Simulation summary

formula, space group, theory, B_0 [GPa]
BaBiTaO6, P-31c, r2SCAN, 83